First-principles data

1. a-InGaZnO4 cooled at a rate of 270 × 10¹² K/s, In atom (bonded to 6 O; 2.18 Å from the defect) at an O vacancy (charge +2; the missing O was bonded to 1 In and 2 Ga; nearest metals Ga at 2.1 Å, In at 2.2 Å, Ga at 2.4 Å, Zn at 3.0 Å and Ga at 3.0 Å): LAK on r²SCAN geometries (remark: such values missed their lab check, which had only other elements; a learned potential made the glass; includes a lasting rearrangement of the glass) quadrupole coupling C_Q of ¹¹⁵In 93 MHz